Computed values

Formula & Space group & Theory & Formation energy from the elements [eV/atom] \\
\hline
PtGaAl & Cmce & DFT-r2SCAN & -0.77 \\